Simulation summary

compound; system; method; remark; width of a shear domain wall in the Frenkel–Kontorova model [nm]
0°-aligned BN bilayer undergoing interlayer slip from Ab-Bc to Ab-Ca stacking; ε_xx = ε_yy = -1%, atomic planes listed from the bottom, A/B/C for anions and a/b/c for cations; r2SCAN+rVV10; this method missed its lab check; 6.94
AP-stacked bilayer SnS₂ along the sliding path from AbC AcB to AbC BaC; out-of-plane pressure of 8 GPa, stacking labeled bottom to top, anions in uppercase; optB86b-vdW; "the same calculation in r2SCAN+rVV10 missed its lab check; sensitive to the choice of valence shells"; 1.58
a parallel bilayer of MoSe2 sliding from AbA BcB to AbA CaC stacking; at -2% biaxial strain, sites lettered from the bottom, anions in capitals; optB86b-vdW; "the same calculation in r2SCAN+rVV10 missed its lab check; sensitive to the choice of valence shells"; 4.16
AP-stacked bilayer PtS₂ along the sliding path from AbC AcB to AbC BaC; out-of-plane pressure of 4 GPa, stacking labeled bottom to top, anions in uppercase; optB86b-vdW; "the same calculation in r2SCAN+rVV10 missed its lab check; sensitive to the choice of valence shells"; 1.98